Computed values

B2 AgYb by r2SCAN meta-GGA -> wavelength of the dip in R(λ) 600 nm, reflectivity at the dip wavelength 49 %
Zn₂PtNi [Fm-3m, No. 225] by r2SCAN meta-GGA -> wavelength of the dip in R(λ) 610 nm, reflectivity at the dip wavelength 48 %
Pd₉NbY₂ [P4/mmm, No. 123] by r2SCAN meta-GGA -> wavelength of the dip in R(λ) 520 nm, reflectivity at the dip wavelength 52 %
CaAg4Al4 [I4/m] by r2SCAN meta-GGA -> wavelength of the dip in R(λ) 460 nm, reflectivity at the dip wavelength 59 %
Zr₂MgS₄ [P2/m, No. 10] by r2SCAN meta-GGA -> wavelength of the dip in R(λ) 630 nm, reflectivity at the dip wavelength 9 %
Ga₂Sc₆CN [Fm-3m, No. 225] by r2SCAN meta-GGA -> wavelength of the dip in R(λ) 540 nm, reflectivity at the dip wavelength 44 %
MgSc₂Y [P4mm, No. 99] by r2SCAN meta-GGA -> wavelength of the dip in R(λ) 670 nm, reflectivity at the dip wavelength 50 %
Sn₂InPt₃Y₃ [Amm2, No. 38] by r2SCAN meta-GGA -> wavelength of the dip in R(λ) 480 nm, reflectivity at the dip wavelength 45 %
AlNi₃Ca₂Si₄ [P-4m2, No. 115] by r2SCAN meta-GGA -> wavelength of the dip in R(λ) 480 nm, reflectivity at the dip wavelength 35 %
Y8PtTe4Se3 [R-3m] by r2SCAN+rVV10 -> wavelength of the dip in R(λ) 400 nm, reflectivity at the dip wavelength 21 %
ScPd6Cu [Fm-3m] by r2SCAN meta-GGA -> wavelength of the dip in R(λ) 620 nm, reflectivity at the dip wavelength 54 %
YHfRu2 [Fm-3m] by r2SCAN meta-GGA -> wavelength of the dip in R(λ) 440 nm, reflectivity at the dip wavelength 38 %
Ga₃ZnIr₄Y₂ [P-4m2, No. 115] by r2SCAN meta-GGA -> wavelength of the dip in R(λ) 510 nm, reflectivity at the dip wavelength 53 %
RuCaGe [P4/nmm, No. 129] by r2SCAN meta-GGA -> wavelength of the dip in R(λ) 480 nm, reflectivity at the dip wavelength 37 %
Ti3FePd2Al3 [P-62m] by r2SCAN meta-GGA -> wavelength of the dip in R(λ) 410 nm, reflectivity at the dip wavelength 47 %
Mg4AgZn2 [R-3m] by r2SCAN meta-GGA -> wavelength of the dip in R(λ) 700 nm, reflectivity at the dip wavelength 64 %
IrRh₂CoO₈ [P2/m, No. 10] by r2SCAN+U -> wavelength of the dip in R(λ) 670 nm, reflectivity at the dip wavelength 22 %
In₇CuSr₂ [P-4m2, No. 115] by r2SCAN meta-GGA -> wavelength of the dip in R(λ) 520 nm, reflectivity at the dip wavelength 58 %
GaAu₆AgBa₂ [R-3m, No. 166] by r2SCAN meta-GGA -> wavelength of the dip in R(λ) 650 nm, reflectivity at the dip wavelength 53 %
NiHfB₄ [Pbam, No. 55] by r2SCAN meta-GGA -> wavelength of the dip in R(λ) 440 nm, reflectivity at the dip wavelength 37 %
Ga₃Rh₄Hf [P4/mmm, No. 123] by r2SCAN meta-GGA -> wavelength of the dip in R(λ) 730 nm, reflectivity at the dip wavelength 44 %
Rh₃MgSc₂ [P-3m1, No. 164] by r2SCAN meta-GGA -> wavelength of the dip in R(λ) 390 nm, reflectivity at the dip wavelength 32 %
Zn₈SrBa₃ [P3m1, No. 156] by r2SCAN meta-GGA -> wavelength of the dip in R(λ) 450 nm, reflectivity at the dip wavelength 57 %
Sn₂NiBa [R-3m, No. 166] by r2SCAN meta-GGA -> wavelength of the dip in R(λ) 600 nm, reflectivity at the dip wavelength 34 %